PBEsol predicts that Mn<sub>2</sub>Ba<sub>3</sub>O<sub>3</sub>S<sub>4</sub> (space group P6<sub>3</sub>, hexagonal) has a ΔH<sub>f</sub> of -1.8 eV/atom.